HSE06 predicts that Cl interstitial in amorphous InGaZnO4 (cooling rate 3 K/ps) (at a site where it rests at charge -1 as a chloride ion, with Cl bonded to Zn at 2.41 Å, In at 2.58 Å, Fermi level at the conduction band minimum, against ½Cl2) (remark: a learned potential made the glass; not checked against measurements; one site in one model) has a formation energy (charge -1) of 0.04 eV. HISS + one-dimensional multiphonon theory with HSE06 coupling predicts that Ir_Hf in monoclinic hafnium oxide (net spin 1 μB at charge -4 and 0 μB at charge -5, in a metastable form at charge -5) (remark: one charge is never the lowest (negative U); an unsure charge correction; the repulsion is overstated; depends on where the coupling is taken; such values missed their lab check badly, and real capture can be far faster) has a direct multiphonon capture cross-section at 300 K (electron capture at charge -4) of 1.1e-24 cm². r2SCAN ΔSCF on r2SCAN+rVV10 geometries predicts that a C atom (in C4H10AlO; bonded to H, O and 2 C) of reacted AlMe2(OiPr) (split into C4H10AlO (on Mo and O) and CH3 (on Mo)) on O(2×1)/Mo(110) with threefold-hollow adsorption at θ_O = 0.5 (coverage 0.89 per nm²) (remark: its lab check passed, but had no case like this; other products may be lower) has a core-level C 1s binding energy (from the Fermi level, calibrated to one measured line) of 286.45 eV. r2SCAN gives Ge_N in wurtzite gallium nitride (P6_3mc, No. 186) (net spin 0 μB at charge +5 and 1 μB at charge +4, in a metastable form at charge +5) (remark: it has rearranged away from the named sites; the same atoms are lower as another defect; one charge is never the lowest (negative U); an unsure charge correction; one charge would lose its carrier to a band; such values missed their lab check) an emission width at 0 K (electron capture at charge +5) of 0.38 eV. PBE0-D3(BJ) on r2SCAN+rVV10 geometries predicts that one Kr atom in carbon-doped oxide (SiCOH) with one CH3 for every three Si (amorphous Si30C10O55H30 model) (at one cell's bottleneck, in a ring of 12 Si and 12 O atoms, centred 1.58 Å from the nearest atom of the undisturbed glass, closest contact Kr to H 2.65 Å) (remark: not checked against measurements; the glass is a bond-switching model) has a barrier to permeation (highest point of the easiest path through the glass, relative to the free gas) of 0.71 eV and a barrier to diffusion (highest point of the easiest path through the glass, relative to the lowest site) of 1.03 eV. ωB97M-V//ωB97X-D3(BJ) gives gaseous FeOF (name: fluorooxoiron) (remark: a ground state's spin is unsure) a ground-state spin multiplicity of 6. HSE06+rVV10 on r2SCAN+rVV10 geometries predicts that lone copper adatom on suspended monolayer 1H-MoS2 with one Mo and three of its coordinating S atoms missing, cut from the upper surface (remark: the same calculation in r2SCAN+rVV10 missed its lab check) has a binding energy (at its deepest site, against the free atom, positive if bound) of 3.72 eV and an energy relative to an adatom on the pristine sheet (at its deepest site) of -2.35 eV. ωB97M-V//r2SCAN+rVV10 gives the reaction Al* + F* + HCl(g) → AlCl* + HF(g) at a top Al atom (originally bonded to 3 O and 3 F) on α-Al2O3(0001) slab with a fluorinated surface holding 15.3 F per nm² (1.37 nm² cell) (remark: not checked against measurements) a reaction energy of the ligand's uptake of 1.07 eV. PBEsol gives Pca2₁ ZrO2 with 6.25% Ti on the cation sites ((111) film at -3% biaxial strain, one quasi-random Zr30Ti2O64 cell, single domain, axis 1 the long one and 3 along the polarization as counted from fluorite) (remark: not checked against measurements) an elastic constant C44 of 82 GPa, an elastic constant C55 of 94 GPa and an elastic constant C66 of 131 GPa. PBEsol on r2SCAN+rVV10 geometries gives CaZrO3 with the perovskite structure ((111) film at -2% biaxial strain, space group P21/c, pseudocubic axes a ≤ b ≤ c) (remark: not checked against measurements) a mean Born effective charge of O along a of -2.69 e, a mean Born effective charge of O along b of -2.76 e and a mean Born effective charge of O along c of -2.76 e. r2SCAN predicts that migration of the argon interstitial in rhodium (Rh) (Fm-3m, No. 225) (at the highest saddle for diffusion in three dimensions, Ar next to 7 Rh) has a Bader charge of Ar of -0.19 e and a Bader volume of Ar of 11.1 Å³. r2SCAN+rVV10 with HSE06 band edges gives Sb_Ge in cristobalite-like germanium diselenide (I-42d, No. 122) (in the growth that favours it most, with chemical potentials relative to the elements of -0.71 eV for Sb and -0.89 eV for Ge) (remark: not checked against measurements) a formation energy with Fermi level at valence band top (charge +1) of 0.03 eV, a formation energy with Fermi level at valence band top (charge 0) of 1.08 eV, a formation energy with Fermi level at valence band top (charge -1) of 2.21 eV and a formation energy with Fermi level in mid gap of 1.02 eV. PBEsol predicts that polar orthorhombic (Pca21) Hf0.5Zr0.5O2 with uncompensated vacancies on 1.56% of the O sites ((111) film at +2% biaxial strain, one quasi-random Hf16Zr16O63 cell, single domain, axis 1 the long one and 3 along the polarization as counted from fluorite) (remark: not checked against measurements) has an elastic constant C11 of 310 GPa, an elastic constant C22 of 362 GPa, an elastic constant C33 of 351 GPa, an elastic constant C23 of 111 GPa, an elastic constant C13 of 86 GPa and an elastic constant C12 of 113 GPa. LDA predicts that wurtzite GaN with Zn on 12.5% of the cation sites and compensating vacancies on 4.17% of the N sites (stress-free, one quasi-random Ga42Zn6N46 cell, uniform polarization reversal through the layered hexagonal structure) has a spontaneous polarization (half the charge switched along c) of 127.6 μC/cm². CCSD(T)//ωB97X-D3(BJ) predicts that dissociative electron capture by gaseous Co(CO)(NO) to form the Co(CO)⁻ anion and neutral NO (remark: not checked against measurements; some of this molecule's thresholds have a large triples correction) has a thermochemical threshold energy at 0 K of 1.10 eV. harmonic transition-state theory on RPBE//rev-vdW-DF2 predicts that the reaction Ir(acac)(CO)* → Ir(acac)* + CO* on Ir(111) (acac: acetylacetonate) has a log10 of the forward rate constant in s⁻¹ (200 °C) of 3.3, a log10 of the forward rate constant in s⁻¹ (300 °C) of 4.8, a log10 of the forward rate constant in s⁻¹ (400 °C) of 5.9 and a log10 of the backward rate constant in s⁻¹ (300 °C, per site at unit coverages) of 8.9.